{"formula": "CrMoO6Ti", "sg": "P4_2nm, No. 102", "case": "300 K", "xc": "r2SCAN+U", "median mean free path of heat carriers [nm]": 21, "median group velocity of heat-carrying phonons [km/s]": 4.2, "median relaxation time τ of the heat carriers [ps]": 3.6}